Crystal	Space group	Case	Theory	Remark	Barrier to splitting gaseous H2 in r2SCAN [eV]	Barrier to splitting adsorbed H2 in r2SCAN [eV]	Transition-state energy for splitting H2 in r2SCAN [eV]	Energy of H2's fragments side by side in r2SCAN [eV]
Lu3InC	Pm-3m	(100) surface	DFT-r2SCAN	on the Lu2C side of (100), nearest to Lu	0.02	0.18	0.02	-1.73